Computed values

Task: estimate the MACE-MPA-0 (machine-learned potential) result for Au₂ZnO₄ (I4₁/amd).
Answer: cell volume per atom 14.7 Å³/atom